MnBSi (P21/m), (010) surface, 7.1 Å film by r2SCAN meta-GGA (remark: doubtful) -> density of states within about 0.2 eV of the Fermi level 0.292 states/eV per atom, spin polarisation near the Fermi level 22.89 %, largest spin moment on one atom 2.811 μB
W₆Ta (I4/mmm, no. 139) by optB86b-vdW -> density of states within about 0.2 eV of the Fermi level 0.346 states/eV per atom
Sn₂Ni₃Cu₂ (Cm, no. 8), (010) face, 3.9 Å thick layer by HSE06 hybrid DFT -> density of states within about 0.2 eV of the Fermi level 0.530 states/eV per atom
CrAuTe₂ (R-3m, no. 166), (11-20) face, 9.9 Å thick layer by r2SCAN meta-GGA -> density of states within about 0.2 eV of the Fermi level 0.206 states/eV per atom, spin polarisation near the Fermi level 56.26 %, largest spin moment on one atom 3.573 μB
Nb5CrMn4 (P4/mmm) by AM05 -> density of states within about 0.2 eV of the Fermi level 0.592 states/eV per atom, spin polarisation near the Fermi level -10.36 %, largest spin moment on one atom 0.422 μB
Pt₄W (I4/m, no. 87), (110) face, 13.2 Å thick layer by MGGAC -> density of states within about 0.2 eV of the Fermi level 0.727 states/eV per atom
α-HfSb₂, (010) face, 3.7 Å thick layer by DFT (PBEsol) (remark: doubtful) -> density of states within about 0.2 eV of the Fermi level 0.988 states/eV per atom
Al₃ZnCo₂ (P4/mmm, no. 123) by N12 -> density of states within about 0.2 eV of the Fermi level 0.465 states/eV per atom, spin polarisation near the Fermi level 3.82 %, largest spin moment on one atom 0.353 μB
IrRhPd (P-3m1), (10-11) surface, 9.2 Å film by TM -> density of states within about 0.2 eV of the Fermi level 1.446 states/eV per atom
Mo₂VTi₂, slab model of the (0001) surface, roughly 14 angstroms thick, using the ordered phase's crystallographic axes by WC -> density of states within about 0.2 eV of the Fermi level 1.233 states/eV per atom
Pt6Ni5Al (C2/m), (100) surface, 19.4 Å film by BEEF-vdW -> density of states within about 0.2 eV of the Fermi level 1.254 states/eV per atom, spin polarisation near the Fermi level -51.01 %, largest spin moment on one atom 0.669 μB
CuAgCo₂ (I4/mmm, no. 139), (100) face, 8.9 Å thick layer by r2SCAN meta-GGA (remark: doubtful) -> density of states within about 0.2 eV of the Fermi level 0.468 states/eV per atom, spin polarisation near the Fermi level -61.28 %
W₈Ta₂Ti, slab model of the (001) surface, roughly 14 angstroms thick, using the ordered phase's crystallographic axes, outermost tungsten atoms replaced by molybdenum by DFT (PBEsol) -> density of states within about 0.2 eV of the Fermi level 0.777 states/eV per atom
AuPtCa₂ (Amm2, no. 38), (010) face, 5.8 Å thick layer by DFT (PBEsol) -> density of states within about 0.2 eV of the Fermi level 0.470 states/eV per atom
PdNbSi (P-62m, no. 189), (10-10) face, 9.2 Å thick layer by DFT (PBEsol) -> density of states within about 0.2 eV of the Fermi level 0.631 states/eV per atom
Zr₂Ge (P-62m, no. 189), (10-10) face, 12.8 Å thick layer by DFT (PBEsol) -> density of states within about 0.2 eV of the Fermi level 0.928 states/eV per atom